Calculated properties

a Si dangling bond (backed by three Si) near the interface of HfO2/nitrided SiO2 on Si(001), 0.5 Å into the Si from interface 4, the lower (001) face of Si against SiO2 / TASK (remark: one site in one model; the same calculation in HSE06 failed its lab check) / transition level above valence band of Si (0/-1): 0.79 eV
gaseous MoO2Cl(NH2), name: amidochlorodioxomolybdenum / ωB97M-V without VV10//ωB97X-D3(BJ) (remark: not checked against measurements) / mean static electronic polarizability: 10.1 Å³
Be-substituted m-phase HfO<sub>2</sub> (P21/c) with a Be cation fraction of 6.25% and a compensating O-vacancy fraction of 3.12%, zero stress, one Hf<sub>30</sub>Be<sub>2</sub>O<sub>62</sub> special quasirandom structure (SQS) / DFT (PBEsol) / mean static permittivity (at fixed strain): 16.9 / lowest principal static permittivity (at fixed strain): 14.5 / middle principal static permittivity (at fixed strain): 17.3 / highest principal static permittivity (at fixed strain): 18.8
methylated amorphous SiO2 (a model of SiOCH), with 2.8 Si-CH3 and 1.4 OH per nm², bis(2,4-dimethylpentadienyl)ruthenium adsorbed, 1.45 nm² cell, gas at 10 Pa / transition-state theory on r2SCAN+rVV10 (remark: not checked against measurements; one patch of a glass that a learned potential made; the slab may have a lower form) / log10 of the equilibrium fractional coverage by the intact molecule, ignoring reactions (250 °C): -6.3
the third transition state in the aqueous cleavage of the Ti-O bond of Ti(OH)3-OTi(OH)3 (a cluster model of TiO2) by HO2⁻ (keeping its O-O bond), 3 further explicit waters, etchant at 1 mol/L, a path on which the metal first binds the new group; at this point: Ti-O forms and 2 H transfers / B3LYP-D4/C-PCM / Ti-O distance (bond to the leaving group): 1.781 Å / magnitude of the imaginary frequency: 614 cm-1 / Ti-O distance (forming bond): 2.023 Å / angle between the forming bond and the bond to the leaving group: 103 degrees
otherwise H-terminated 4H-SiC(000-1), reaction SiHCl(g) → SiHCl* (addition to dangling bonds; the Si atom bridges the two sites) at two neighbouring top atoms (bare C and bare C), periodic surface cell, 0.98 nm² / RPBE//r2SCAN+rVV10 (remark: not checked against measurements; one of the step's bonds has already formed) / adsorption energy before reaction (negative if bound): -2.29 eV
aqueous-phase conversion of [Ge(OH)<sub>5</sub>]⁻ to [GeF(OH)<sub>4</sub>]⁻ by HF with release of H<sub>2</sub>O / r2SCAN-D4/SMD//B3LYP-D4 with 12 explicit outer waters (remark: not checked against measurements, and ωB97M-V/SMD's mean absolute error on binding constants is 1.8 log units) / log10 of the equilibrium constant at 25 °C: 4.1
amorphous In-Ga oxide (In:Ga = 1:5), O atom (bonded to 3 Ga; 2.86 Å from the defect) at an O vacancy holding one H (charge +1; as H on metal; the missing O was bonded to 3 Ga; nearest metals Ga at 1.8 Å, Ga at 1.8 Å, Ga at 2.2 Å, Ga at 3.5 Å and Ga at 3.9 Å) / LAK on r2SCAN geometries (remark: such values missed their lab check; a learned potential made the glass) / quadrupole coupling C_Q of ¹⁷O: 4.63 MHz
a-InGaZnO<sub>4</sub> cooled at a rate of 3 × 10¹² K/s, O atom (neighbours Ga at 1.82 Å (which has 3 O), Ga at 1.85 Å (4 O), In at 2.35 Å (5 O); 2.39 Å from the defect) at an O vacancy holding one H (charge 0; as H on metal; the missing O was bonded to 2 In, 1 Ga and 1 Zn; nearest metals Zn at 1.9 Å, Ga at 1.9 Å, In at 2.0 Å, In at 2.4 Å and Zn at 3.2 Å) / LAK on r2SCAN geometries (remark: a learned potential made the glass; it may ionize in a larger cell; this form is never the stable one in HSE06) / net s spin on the atom (in its PAW sphere): 0.003 electrons / net p spin on the atom (in its PAW sphere): 0.051 electrons
gaseous Ta(OEt)2, name: diethoxotantalum / ωB97M-V without VV10//ωB97X-D3(BJ) (remark: not checked against measurements; a ground state's spin is unsure) / mean static electronic polarizability: 18.5 Å³
N on O's site in amorphous Ga2O3, at an O site originally bonded to Ga at 1.79 Å, Ga at 1.86 Å, Ga at 1.98 Å / DD-PBE0 (remark: a learned potential made the glass; not checked against measurements, and a related check on crystals missed; one site in one model) / reaction energy of filling the O vacancy (negative if favourable) (from ½N2, charge 0 when empty and -1 when filled, Fermi level at the conduction band minimum): -0.85 eV / reaction energy of filling the O vacancy (negative if favourable) (from ½N2, charge +2 when empty and -1 when filled, Fermi level at the conduction band minimum): -4.54 eV
gaseous SiH2(nBu)⁻, singlet, anion of: butyldihydridosilicon / ωB97X-D3(BJ) / Si-H distance (center to ligand): 1.546 Å / Si-C distance (center to ligand): 1.956 Å / C-Si-H angle: 97 degrees / H-Si-H angle: 95 degrees
bare Cu(111) surface, reaction [C4H9O3P]H* + RuO4 → [C4H9O3P]ORuO2(OH)* at a full inhibitor layer of butylphosphonic acid (bound by BuPO3H2 → PC4H10O3* + ½ H2; 5.4 per nm²), simulation cell cross-section 1.48 nm² / rev-vdW-DF2//r2SCAN+rVV10 (remark: not checked against measurements; the adsorbed precursor is ionized, so this holds only at about one per cell) / activation barrier (from the adsorbed state): 1.05 eV
the gas-phase reaction [ZnCl(SH)]2 → 2 ZnCl(SH) / CCSD(T)//PBE0-D3(BJ) (remark: not checked against measurements) / dissociation enthalpy at 298 K: 99.1 kJ/mol
substitutional chlorine impurity (Cl_O) in amorphous In-Ga-Zn-O of composition In:Ga:Zn = 2:1:2, on a host O site, original nearest neighbours Zn (2.03 Å), Zn (2.08 Å), In (2.11 Å) and In (2.25 Å) / hybrid DFT (HSE06) (remark: a learned potential made the glass; not checked against measurements; one site in one model; includes a lasting rearrangement of the glass) / reaction energy of filling the O vacancy (negative if favourable) (from ½Cl2, charge 0 when empty and +1 when filled, Fermi level at the conduction band minimum): -2.85 eV / reaction energy of filling the O vacancy (negative if favourable) (from ½Cl2, charge +2 when empty and +1 when filled, Fermi level at the conduction band minimum): -2.20 eV
bare W(110) surface, reaction Mo(CO)6 → Mo(CO)5* + CO* at a full inhibitor layer of butyltrihydroxysilane (bound by Si(nBu)(OH)3 → SiC4H11O3* + ½ H2; 5.4 per nm²), less one molecule per cell,, supercell area 1.48 nm², p<sub>gas</sub> = 10 Pa / transition-state theory on optB88-vdW//r2SCAN+rVV10 (remark: not checked against measurements; from a constrained structure, not a true saddle; the inhibitors move aside, over an unknown barrier; the reference layer relaxed to a lower form; with estimated vibrations) / Arrhenius activation energy of the reaction from the adsorbed state (250 °C): 2.60 eV / log10 of the rate constant of the reaction from the adsorbed state in s⁻¹ (250 °C): -15.0 / log10 of the forward rate per site in s⁻¹, ignoring the reverse reaction (250 °C): -21.0
the reaction HCHO* → HCO* + H* on Ni(111) / r2SCAN+rVV10//rev-vdW-DF2 (remark: not checked against measurements) / reaction energy (each species adsorbed separately): -0.24 eV
Sc-doped wurtzite AlN with Sc on 16.7% of cation sites, (0001)-oriented film at -1% biaxial strain, single Al<sub>40</sub>Sc<sub>8</sub>N<sub>48</sub> special quasirandom structure, monodomain / DFT (PBEsol) (remark: not checked against measurements) / piezoelectric constant d33,f of a clamped film (along its normal): 6.20 pm/V
Pt8 Ti1 (I4/mmm, #139) / hybrid DFT (HSE06) (remark: not checked against measurements; this method has a lower state, which isn't used) / Fermi surface area summed over both spins: 39.2 Å⁻² / mean Fermi velocity: 6.65 ×10⁵ m/s / density of states at the Fermi level: 0.776 states/(eV atom)
C2 on Ru(0001) with 13.8 preadsorbed O atoms per nm², cell cross-section 1.02 nm^2 / optB88-vdW//rev-vdW-DF2 (remark: the same calculation in rev-vdW-DF2 missed its lab check on clean surfaces) / formation energy (against CH4(g) and H2(g)): 6.77 eV / change in adsorption energy from the clean surface (positive if weaker): 3.73 eV
diamond cubic Si (Fd-3m), Sn on Si's site next to interstitial H, net spin 0 μB at charge +1 and 1 μB at charge 0, in a metastable form at charge +1 / HISS (remark: one charge is never the lowest (negative U)) / mass-weighted displacement ΔQ between the charge states (+1/0): 2.90 amu^½ Å / largest displacement of an atom between the charge states (+1/0): 0.25 Å
free-standing Hf<sub>0.5</sub>Zr<sub>0.5</sub>O<sub>2</sub> slab (parent phase: polar orthorhombic Pca21, orientation: (110), cation layers: 8), polar axis c, Hf and Zr in alternate planes, with 1 × (3 O replaced by 2 N) on each face per 37 Å² cell / HSE06 on r2SCAN+rVV10 geometries (remark: not checked against measurements; the k-mesh can miss a band edge) / electron affinity (from the bulk band edge, face with the higher vacuum level): 0.93 eV / electron affinity (from the bulk band edge, face with the lower vacuum level): 0.56 eV
Mo1 Pt2 (Immm, #71), J ⟂ [010] within the (101) surface plane, single crystal, Fuchs-Sondheimer-type diffuse surfaces with p = 0 / PBEsol + a Boltzmann size-effect model (remark: not checked against measurements; its bulk resistivity comes from a calculation that missed its lab check; the lattice has imaginary phonons at 295 K in one or more functionals) / thin-film resistivity at 295 K (5 nm thick): 41.1 μΩ cm / thin-film resistivity at 295 K (10 nm thick): 32.0 μΩ cm / thin-film resistivity at 295 K (20 nm thick): 27.5 μΩ cm
elementary step CH<sub>3</sub>NH* → CH<sub>3</sub>N* + H* at the Al/Ni-terminated (110) surface of NiAl / harmonic transition-state theory on r2SCAN+rVV10//rev-vdW-DF2 (remark: the same calculation in rev-vdW-DF2 missed its lab check on barriers) / log10 of the forward rate constant in s⁻¹ (200 °C): 6.6 / log10 of the forward rate constant in s⁻¹ (300 °C): 7.8 / log10 of the forward rate constant in s⁻¹ (400 °C): 8.7 / log10 of the backward rate constant in s⁻¹ (300 °C, per site at unit coverages): 3.5